Computed values

When the etch step (*O)2Si(OH)2 + HF(g) + NH3(g) → (*O)SiF(OH)2 + *OH + NH3(g) (HF breaking the Si-O back bond, with NH3 as the proton's relay) on hydroxylated low-quartz SiO₂(0001) with 9.7 geminal Si-OH per nm² (A = 1.44 nm² per surface cell) is calculated with ωB97M-V//r²SCAN+rVV10 with a CCSD(T) cluster correction (remark: r2SCAN+rVV10 missed its lab check on barriers; a lower path may exist), the Ea from the adsorbed state is 1.50 eV.